We ran r²SCAN on a Zn atom (bonded to 4 O; 2.77 Å from the defect) at interstitial H (charge -1; as a hydroxyl; nearest metals Zn at 2.3 Å, Zn at 2.5 Å, Zn at 2.8 Å, Zn at 3.0 Å and Zn at 3.4 Å) in amorphous GaZnO_x (Ga/Zn = 1/5) (remark: such values missed their lab check; a learned potential made the glass; metals trap two of the electrons, and in HSE06 such forms are almost never as stable as charge +1; includes a lasting rearrangement of the glass) and found that its ⁶⁷Zn NMR quadrupolar coupling parameter C_Q is 24.4 MHz and its electric field gradient asymmetry parameter is 0.86.
We ran r2SCAN with semicore states on a Zn atom (bonded to 4 O at 1.94 to 2.00 Å) in amorphous GaZnO_x (Ga/Zn = 2/1) (pristine structure from quench run 6) (remark: such values missed their lab check; a learned potential made the glass) and found that its ⁶⁷Zn NMR quadrupolar coupling parameter C_Q is 19.4 MHz.
We ran r²SCAN on a Zn atom (with a share of the trapped electrons; neighbours O at 1.94, 2.08 and 2.11 Å; nearest metal Zn at 2.45 Å; 2.38 Å from the defect) at interstitial H (charge -1; as a hydroxyl; nearest metals Zn at 2.4 Å, Zn at 2.4 Å, Zn at 2.7 Å, Zn at 2.8 Å and Zn at 2.9 Å) in amorphous InZnO_x (In/Zn = 1/3) (remark: such values missed their lab check; a learned potential made the glass; it may ionize in a larger cell; metals trap two of the electrons, and in HSE06 such forms are almost never as stable as charge +1; includes a lasting rearrangement of the glass) and found that its ⁶⁷Zn NMR quadrupolar coupling parameter C_Q is -22.2 MHz and its electric field gradient asymmetry parameter is 0.75.
When a Zn atom (bonded to 4 O; 3.94 Å from the defect) at interstitial H (charge -1; as H on metal; nearest metals Zn at 1.7 Å, Zn at 1.8 Å, Zn at 1.9 Å, Ga at 3.5 Å and In at 3.5 Å) in amorphous indium gallium zinc oxide with an atomic ratio of In:Ga:Zn = 2:1:3 is calculated with r²SCAN (remark: such values missed their lab check; a learned potential made the glass; usually not the lowest form at this charge; includes a lasting rearrangement of the glass), the ⁶⁷Zn NMR quadrupolar coupling parameter C_Q is -20.7 MHz and the electric field gradient asymmetry parameter is 0.35.
When a Zn atom (bonded to 4 O; 3.19 Å from the defect) at interstitial H (charge -1; as H on metal; nearest metals Ga at 1.7 Å, In at 1.9 Å, Zn at 2.8 Å, Zn at 2.9 Å and Zn at 3.2 Å) in amorphous In-Ga-Zn oxide (In:Ga:Zn = 1:1:2) is calculated with LAK on r2SCAN geometries (remark: such values missed their lab check; a learned potential made the glass; usually not the lowest form at this charge), the ⁶⁷Zn NMR quadrupolar coupling parameter C_Q is -29.9 MHz.
When a Zn atom (bonded to 4 O; 2.74 Å from the defect) at an O vacancy holding two H (charge +2; as one H on metal and a hydroxyl; the missing O was bonded to 2 In and 2 Zn; nearest metals In at 2.1 Å, Zn at 2.1 Å, Zn at 2.4 Å, In at 2.8 Å and Zn at 3.0 Å) in amorphous InZnO_x (In/Zn = 1/2) is calculated with HSE06 on r2SCAN geometries (remark: such values missed their lab check; a learned potential made the glass), the ⁶⁷Zn NMR quadrupolar coupling parameter C_Q is -19.6 MHz.
We ran HSE06 on r2SCAN geometries on a Zn atom (bonded to 4 O; to 3 O without the defect; 3.66 Å from the defect) at an O vacancy holding two H (charge 0; as two H on metals; the missing O was bonded to 2 Ga and 1 Zn; nearest metals Zn at 1.7 Å, Ga at 2.3 Å, Ga at 2.3 Å, Zn at 3.4 Å and Ga at 3.4 Å) in amorphous GaZnO_x (Ga/Zn = 1/2) (remark: such values missed their lab check; a learned potential made the glass; the sign means little, as η is near 1) and found that its ⁶⁷Zn NMR quadrupolar coupling parameter C_Q is 31.5 MHz.
When a Zn atom (neighbours O at 1.96, 1.96, 2.02 and 2.04 Å; nearest metal Zn at 3.10 Å; 2.66 Å from the defect) at interstitial H (charge +1; as a hydroxyl; nearest metals Zn at 2.4 Å, Zn at 2.4 Å, Zn at 2.5 Å, Zn at 2.6 Å and Zn at 2.7 Å) in amorphous InZnO_x (In/Zn = 1/5) is calculated with r²SCAN (remark: such values missed their lab check; a learned potential made the glass; includes a lasting rearrangement of the glass), the ⁶⁷Zn NMR quadrupolar coupling parameter C_Q is -14.5 MHz and the electric field gradient asymmetry parameter is 0.77.
When a Zn atom (bonded to 5 O; 2.91 Å from the defect) at an O vacancy holding one H (charge -1; as H on metal; the missing O was bonded to 2 Ga; nearest metals Ga at 1.9 Å, Ga at 2.3 Å, Zn at 2.6 Å, Ga at 2.9 Å and Zn at 3.0 Å) in amorphous indium gallium zinc oxide with an atomic ratio of In:Ga:Zn = 1:4:1 is calculated with LAK on r2SCAN geometries (remark: such values missed their lab check; a learned potential made the glass; metals trap two of the electrons, and in HSE06 such forms are almost never as stable as charge +1), the ⁶⁷Zn NMR quadrupolar coupling parameter C_Q is -13.2 MHz.
We ran HSE06 on r2SCAN geometries on a Zn atom (bonded to 4 O; 3.26 Å from the defect) at an O vacancy with one H 2.4 Å away (charge -1; as H on metal; the missing O was bonded to 1 Ga and 2 Zn; the metals nearest to the vacant site are Ga at 1.4 Å, Zn at 1.6 Å, Zn at 1.7 Å, Ga at 3.3 Å and Ga at 3.4 Å) in amorphous GaZnO_x (Ga/Zn = 1/1) (remark: such values missed their lab check; a learned potential made the glass; metals trap two of the electrons) and found that its ⁶⁷Zn NMR quadrupolar coupling parameter C_Q is 36.3 MHz.
When a Zn atom (neighbours O at 1.97, 1.98, 2.07, 2.23 and 2.29 Å; nearest metal Zn at 2.88 Å; 2.5 Å from the defect) at interstitial H (charge +1; as a hydroxyl; nearest metals Zn at 2.3 Å, Zn at 2.4 Å, Zn at 2.5 Å, Ga at 2.8 Å and Zn at 2.8 Å) in amorphous In-Ga-Zn oxide (In:Ga:Zn = 1:3:6) is calculated with HSE06 on r2SCAN geometries (remark: such values missed their lab check; a learned potential made the glass), the ⁶⁷Zn NMR quadrupolar coupling parameter C_Q is -27.0 MHz and the electric field gradient asymmetry parameter is 0.15.
We ran r²SCAN on a Zn atom (bonded to 4 O; 3.61 Å from the defect) at interstitial H (charge -1; as H on metal; nearest metals Ga at 1.6 Å, Ga at 1.6 Å, Ga at 2.9 Å, Ga at 3.0 Å and Ga at 3.3 Å) in amorphous GaZnO_x (Ga/Zn = 5/1) (remark: such values missed their lab check; a learned potential made the glass; usually not the lowest form at this charge) and found that its ⁶⁷Zn NMR quadrupolar coupling parameter C_Q is 26.2 MHz and its electric field gradient asymmetry parameter is 0.29.
We ran r²SCAN on a Zn atom (bonded to 4 O; 2.75 Å from the defect) at an O vacancy holding one H (charge -1; as H on metal; the missing O was bonded to 3 In; nearest metals In at 1.7 Å, In at 2.0 Å, In at 2.3 Å, In at 2.9 Å and Zn at 3.4 Å) in amorphous InZnO_x (In/Zn = 5/1) (remark: such values missed their lab check; a learned potential made the glass; the structure isn't a minimum in HSE06; it may ionize in a larger cell; metals trap two of the electrons, and in HSE06 such forms are almost never as stable as charge +1) and found that its ⁶⁷Zn NMR quadrupolar coupling parameter C_Q is -18.1 MHz and its electric field gradient asymmetry parameter is 0.79.
We ran r²SCAN on a Zn atom (bonded to 5 O; to 4 O without the defect; 2.99 Å from the defect) at an O vacancy (charge +2; the missing O was bonded to 3 In and 1 Zn; nearest metals Zn at 1.8 Å, In at 2.5 Å, In at 2.7 Å, In at 2.7 Å and Zn at 3.0 Å) in amorphous InZnO_x (In/Zn = 1/1) (remark: such values missed their lab check; a learned potential made the glass; includes a lasting rearrangement of the glass) and found that its ⁶⁷Zn NMR quadrupolar coupling parameter C_Q is 18.2 MHz and its electric field gradient asymmetry parameter is 0.72.